Computed values

rMS-RPBEl gives Cs2PbCrCl6 [Fm-3m] (NM calculation) (remark: doubtful: it includes the strain energy of another functional's geometry) an energy relative to the FM-initialized state of 2825 meV per Cr atom. GW (G0W0 from r2SCAN) gives Ge3SeTe2 [Immm] a theoretical Eg^dir of 0.185 eV. HSE06 predicts that YAuSnS3 [Cmcm] (+1.5% (001) biaxial strain, out-of-plane dimension fixed) has a theoretical band gap of 1.5 eV. OFR2 gives Sc2GeAt2 [R-3m] (-1% biaxial strain in the (0001) plane) (remark: doubtful: the gap is so narrow that the bands may be crossed or inverted) a theoretical band gap of 0.0 eV.